Simulation summary

* TaNbW2C2N2 in Pmm2, 3 + 3 superlattice: r2SCAN average bond length from Nb to its 6 closest atoms 2.235 Å
* NbWRe2P4 in Pmm2, 1 + 1 superlattice: PBEsol average bond length from Nb to its 6 closest atoms 2.468 Å